Computed values

- Sb2SSeI2 [Pmn21], Si substituting for Sb (5-fold site), 1 in 8: LAK total spin moment per cell 1 Bohr magnetons, largest single-site spin moment (m_max) 0.242 Bohr magnetons
- Al₅GaN₆ [P31m], substitutional C on the N site (C_N) (site 2 of 3), C doping level: 5.56%: PBEsol total spin moment per cell 1 Bohr magnetons, largest single-site spin moment (m_max) 0.538 Bohr magnetons
- InSc3N4 [Pmm2], Mn substituting for Sc (site 3 of 3), under +2% of biaxial strain in the (001) plane ({10-10} on the underlying hexagonal axes), 1 in 12: PBE total spin moment per cell 4 Bohr magnetons, largest single-site spin moment (m_max) 3.146 Bohr magnetons
- schafarzikite-type ZnSb₂O₄, substitutional Mn on the Zn site (Mn_Zn), sublattice concentration 1/4: r2SCAN total spin moment per cell 5 Bohr magnetons, largest single-site spin moment (m_max) 4.145 Bohr magnetons
- half-Heusler LiZnSb, substitutional Si on the Sb site (Si_Sb), sublattice concentration 1/8: PBEsol (remark: doubtful) total spin moment per cell 0.220 Bohr magnetons, largest single-site spin moment (m_max) 0.011 Bohr magnetons
- GaAl₂P₃ [P3m1], neutral Al vacancy (V_Al) (site 1 of 2), 24-site supercell: PBE+D3(BJ) total spin moment per cell 1.094 Bohr magnetons, largest single-site spin moment (m_max) 0.157 Bohr magnetons
- alpha-Si3N4 [P31c], S substituting for N (site 4 of 4), 1 in 16: vdW-DF2 (remark: doubtful: the moment doesn't fit the electron count, so bands are partly filled on this k-mesh) total spin moment per cell 0.889 Bohr magnetons, largest single-site spin moment (m_max) 0.156 Bohr magnetons
- LiCu₃Al₄O₈ [C2], substitutional Zn on the Al site (Zn_Al) (site 1 of 3), sublattice concentration 1/8: r2SCAN total spin moment per cell 1 Bohr magnetons, largest single-site spin moment (m_max) 0.334 Bohr magnetons
- ordered CdSe₀.₂Te₀.₈ [R3m], substitutional Sb on the Te site (Sb_Te) (site 1 of 4), Sb doping level: 25%: r2SCAN (remark: doubtful) total spin moment per cell 0.173 Bohr magnetons, largest single-site spin moment (m_max) 0.057 Bohr magnetons
- hexagonal InN, substitutional C on the N site (C_N), C doping level: 12.5%: PBE (remark: doubtful) total spin moment per cell 0.231 Bohr magnetons, largest single-site spin moment (m_max) 0.075 Bohr magnetons
- spinel CdCr2Se4 [Fd-3m], neutral Se interstitial, 28-atom cell: PBEsol (remark: doubtful: the moment doesn't fit the electron count, so bands are partly filled on this k-mesh) total spin moment per cell 23.89 Bohr magnetons, largest single-site spin moment (m_max) 2.985 Bohr magnetons
- 2H-SiC [P63mc], neutral H interstitial, 48-atom cell: PBE total spin moment per cell 1 Bohr magnetons, largest single-site spin moment (m_max) 0.378 Bohr magnetons
- gamma-Sn₃N₄, neutral interstitial N (Nᵢ), 28-site supercell: PBE (remark: doubtful) total spin moment per cell 0.222 Bohr magnetons, largest single-site spin moment (m_max) 0.104 Bohr magnetons
- ordered Sn₀.₅Ge₀.₅O₂ [Cmmm], substitutional P on the O site (P_O) (next to 1 Ge and 2 Sn), sublattice concentration 1/16: PBEsol+D3(BJ) total spin moment per cell 0.969 Bohr magnetons, largest single-site spin moment (m_max) 0.261 Bohr magnetons
- ordered W₀.₅Mo₀.₅S₂, substitutional Ga on the W site (Ga_W) in a sheet, Ga doping level: 16.7%: PBE (remark: doubtful) total spin moment per cell 0.421 Bohr magnetons, largest single-site spin moment (m_max) 0.092 Bohr magnetons
- InGa₂P₂As [Cm], neutral As vacancy (V_As), 36-site supercell: PBEsol (remark: doubtful) total spin moment per cell 0.438 Bohr magnetons, largest single-site spin moment (m_max) 0.044 Bohr magnetons
- InAlPSb [R3m], neutral P vacancy, 28-atom cell: B3LYP (remark: doubtful) total spin moment per cell 1 Bohr magnetons
- AlB₅N₃P₃ [Cm], neutral N vacancy (V_N) (site 2 of 3), 36-site supercell: PBE+D3(BJ) (remark: doubtful: the moment doesn't fit the electron count, so bands are partly filled on this k-mesh) total spin moment per cell 0.851 Bohr magnetons, largest single-site spin moment (m_max) 0.081 Bohr magnetons
- ordered Hf₀.₅Zr₀.₅S₂ [P-3m1], substitutional P on the S site (P_S) (next to 3 Hf), doped at 1 in 16, biaxially strained by +1.5% in the (0001) plane: HSE06 (remark: doubtful) total spin moment per cell 0.500 Bohr magnetons, largest single-site spin moment (m_max) 0.123 Bohr magnetons
- Zr₃Si₃N₈ [R3], neutral Zr vacancy (V_Zr), 28-site supercell: r2SCAN total spin moment per cell 4 Bohr magnetons, largest single-site spin moment (m_max) 0.515 Bohr magnetons
- ordered Sn₀.₅Si₀.₅O₂ [C222₁], substitutional Cl on the O site (Cl_O) (site 2 of 2), Cl doping level: 6.25%: PBEsol total spin moment per cell 1 Bohr magnetons
- CaF2 [Fm-3m], O substituting for F, 1 in 32: PBEsol total spin moment per cell 1 Bohr magnetons
- InGa₃Al₂P₆ [P3m1], neutral P vacancy (V_P) (site 4 of 6), 36-site supercell: LAK total spin moment per cell 1 Bohr magnetons, largest single-site spin moment (m_max) 0.145 Bohr magnetons
- ordered Ga₀.₅Al₁.₅O₃ [Pm], neutral interstitial Ga (Gaᵢ), 30-site supercell: WC (remark: doubtful: the moment doesn't fit the electron count, so bands are partly filled on this k-mesh) total spin moment per cell 0.851 Bohr magnetons, largest single-site spin moment (m_max) 0.225 Bohr magnetons